wurtzite BeO (P63mc), Pb on Be's site; r2SCAN; d_min(Pb–O), q = -1 2.20 Å; Δr(Pb) from the lattice site, q = -1 0.18 Å; d_min(Pb–O), q = -2 2.21 Å; Δr(Pb) from the lattice site, q = -2 0.23 Å; d_min(Pb–O), q = -4 2.19 Å; Δr(Pb) from the lattice site, q = -4 0.28 Å
orthorhombic MgO2Zn (Pmc21), Pb(Zn), alloy with an ordered atomic arrangement; HSE06; d_min(Pb–O), q = +2 2.05 Å; Δr(Pb) from the lattice site, q = +2 0.08 Å; d_min(Pb–O), q = +1 2.17 Å; Δr(Pb) from the lattice site, q = +1 0.03 Å; d_min(Pb–O), q = 0 2.27 Å; Δr(Pb) from the lattice site, q = 0 0.02 Å